DFT results

formula & case & method & remark & minimum adsorbate–surface O–Mo distance [Å] & d(O–H) in the adsorbate [Å] \\
\hline
OOH adsorbed on Mo(110) precovered with 10.7 O per nm² & 1.12 nm² cell & rev-vdW-DF2 & a bond is so stretched that an adsorbate may be little more than its pieces; a pose with a barely broken bond is lower; includes a transfer of charge that depends on the cell, and is probably overstated; an adsorbed state may be short-lived; the layer has a lower arrangement that the search missed & 2.07 & 0.98 \\